First-principles data

| Compound | Symmetry | Theory | Calculated electronic band gap Eg with SOC included [eV] |
|---|---|---|---|
| AuAgPdFe | P4mm, No. 99 | DFT-r2SCAN | 0.00 |
| TiTe | I41md | DFT-HSE06 | 0.00 |
| SnZr | Pnma, No. 62 | DFT-HSE06 | 0.00 |
| AuRu2Pa | P4/mmm, No. 123 | DFT-r2SCAN | 0.00 |